Task: estimate the r2SCAN+rVV10 result for W9S16 (space group Cmcm).
Answer: G 37 GPa and Young modulus 92 GPa

Q: What does r2SCAN meta-GGA give for Hf29RuN40 (space group C2/m)?
A: The G is 131 GPa and the Young modulus is 325 GPa.

Q: What does r2SCAN+rVV10 give for tetragonal Ge1 Mg2 P4 Si1 (space group I-4)?
A: The G is 36 GPa and the Young modulus is 92 GPa.

Q: What does r2SCAN meta-GGA give for tetragonal Co1 Pd1 (space group P4/nmm)?
A: The G is 79 GPa and the Young modulus is 208 GPa.

Task: estimate the r2SCAN meta-GGA result for monoclinic Al1 N4 Na1 Si2 (space group Pc).
Answer: G 113 GPa and Young modulus 283 GPa

Q: What does r2SCAN meta-GGA give for orthorhombic Au2 Ba2 Ge1 (space group Cmcm)?
A: The G is 14 GPa and the Young modulus is 37 GPa.

Q: What does r2SCAN meta-GGA give for tetragonal Ag2 Cu1 Nb1 Te4 (space group P-42m)?
A: The G is 14 GPa and the Young modulus is 35 GPa.

Task: estimate the r2SCAN meta-GGA result for cubic Ni2 Sn1 Ti1 (space group Fm-3m).
Answer: G 46 GPa and Young modulus 127 GPa